Computed values

| formula | symmetry | case | functional | remark | result | experiment |
|---|---|---|---|---|---|---|
| monoclinic As2S2Se | P21/c, no. 14 | two-dimensional structure, 2L | r²SCAN+D3(BJ) | - | ionization potential (IP) 5.80 eV | - |
| orthorhombic Sr3SiCl2 | Immm, no. 71 | (010) surface, 13.2 Å thick film | TM | - | CBM depth below vacuum 1.60 eV | - |
| rhombohedral trichromium dicarbide | R-3c, no. 167 | W_{Cr}, substituted fraction x = 1/24 | PBEsol | doubtful: the cells may be in different spin or electronic states, so their differences needn't come from the stated change | energy of substitution 0.29 eV | - |
| monoclinic Y6BS5 | C2/m, no. 12 | (010) surface, 11.6 Å thick film | PBEsol | - | surface energy 1.09 J m⁻² | - |
| La4SnSe3 | I4/mmm | (100) surface, 15.4 Å film | r²SCAN+SOC | doubtful: it includes the strain energy of another functional's geometry | surface energy 0.56 J m⁻² | - |
| trigonal potassium germanium fluoride | - | - | r²SCAN+D3(BJ) | - | elastic stiffness c44 15.95 GPa; Poisson's ratio (Hill) 0.280; longitudinal sound speed in the polycrystalline material 4.304 km/s; S-wave velocity of the polycrystalline material 2.378 km/s; θD from elastic constants 330.0 K | - |
| orthorhombic Bi2SnAu | Pmmn, no. 59 | - | mBEEF | doubtful: it includes the strain energy of another functional's geometry | formation energy per atom -0.04 eV atom⁻¹ | - |
| tetragonal CaSrTe4 | P4/nbm, no. 125 | Lu_{Sr}, 12.5% Lu doping | HSE06 | - | calculated widest DOS gap near the Fermi level EF 0.678 eV; calculated ε(lowest unoccupied) − ε(highest occupied) 0.000 eV | - |
| hexagonal Ga2Gd | P6/mmm, no. 191 | (11-20) surface, 6.3 Å thick film | HSE12s | - | calculated band gap 0.00 eV | - |
| anatase-type zirconium(IV) oxide | - | (110) surface, 7.1 Å thick film | rigid-ion Morse (force field) | - | surface energy 2.67 J m⁻² | ZrO2 (monoclinic, P21/c): mean surface energy 3.4 J/m² (surface enthalpy, anhydrous surface, averaged over facets, calorimetry on nanoparticles) |
| tetragonal Ni2La3N3P2 | I4/mmm, no. 139 | (100) surface, 5.7 Å thick film | vdW-DF3-opt2 | - | WF 3.05 eV | - |
| tetragonal Hf5N4 | I4/m, no. 87 | (101) surface, 11.5 Å thick film | HSEsol | - | calculated band gap 0.00 eV | - |
| hexagonal Al3Ir | P63/mmc, no. 194 | As_{Ir}, 5.56% As doping | LDA | - | electronic density of states near the Fermi level (within about 0.4 eV) 0.211 states/eV per atom | - |
| Ba2MgUO6 | Fm-3m | neutral Mg-on-U antisite, 40-atom cell | r2SCAN | - | net magnetic moment of the simulation cell (spin only) 0.001 μB; max. atomic spin moment ms 0.000 μB | - |
| Sc2TiZn6 | P6/mmm | (10-10) surface, 19.2 Å film | HSE06 | - | WF 4.19 eV | - |
| In3Al5P6As2 | Pm | Hg substituting for In (site 2 of 3), 1 in 6 | r²SCAN+rVV10 | - | calculated widest DOS gap near the Fermi level EF 1.387 eV; calculated ε(lowest unoccupied) − ε(highest occupied) 0.000 eV | - |